Calculated properties

When a surface Ir atom (bonded to 6 O; 1.2 Å below the surface's top heavy atom; one of 6 alike) of bare (110) face of IrO2 is calculated with PBEsol ΔSCF on r2SCAN+rVV10 geometries (remark: its lab check passed, but had no case like this; the thin slab distorts), the iridium 4f7/2 core-electron binding energy shift (ΔCEBE) from the same level in the substrate is -0.16 eV. We ran r2SCAN ΔSCF on r2SCAN+rVV10 geometries on an Ir atom (in C8H12Ir; bonded to 4 C, and to 2 O of the surface) of the adsorbed product of the step O-H* + Ir(EtCp)(cod) → O-Ir(cod)* + EtCpH (cod = 1,5-cyclooctadiene) on hydroxylated α-cristobalite SiO2(101) (single silanols, 4.9 OH/nm²) (coverage 0.61 × 10¹⁴ cm⁻²) (remark: not checked against measurements; the product may have lower forms; less sure for a transition metal in a compound) and found that its core-level Ir 4f7/2 binding-energy shift (relative to Ir bonded to 9 C in gaseous Ir(EtCp)(cod)) is 0.24 eV, its initial-state part of the Ir 4f7/2 shift (relative to Ir bonded to 9 C in gaseous Ir(EtCp)(cod)) is 0.48 eV and its final-state (screening) part of the Ir 4f7/2 shift (relative to Ir bonded to 9 C in gaseous Ir(EtCp)(cod)) is -0.24 eV.